r2SCAN run on (11-20) rhombohedral W6BaO12 surface in No. 148 finished: E_surf = 0.84 J m-2
r²SCAN, against HSE06's band edges run on CuSiAsS in Pmn21, interstitial H finished: position of the defect's donor level below E_CBM = 0.83 eV, energy of the defect's acceptor level (E_VBM = 0) = 0.47 eV, deepest defect transition level, from the nearer of the VBM and CBM = 0.47 eV, ΔE_form(H_i, q = +1) at the VBM = 1.35 eV